the aqueous equilibrium [VO(C2H5NO2)(OH)2(H2O)2]⁺ ⇌ [VO2(C2H4NO2)(H2O)] + 2 H2O + H⁺, ligand, in any protonation state: glycinate
functional: r2SCAN-D4/SMD//B3LYP-D4 with no outer waters and a literature proton hydration energy
remark: the same calculation in ωB97M-V/SMD missed its lab check; the method's mean absolute error on like measurements is 4.0 log units
ionisation constant pKa at 25 °C: -2.2

dissociation of [CrO3(OH)]⁻ into [CrO4]²⁻ and H⁺ in water
functional: ωB97M-V/C-PCM//B3LYP-D4 with no outer waters and a literature proton hydration energy
remark: the same calculation in ωB97M-V/SMD missed its lab check
ionisation constant pKa at 25 °C: 16.2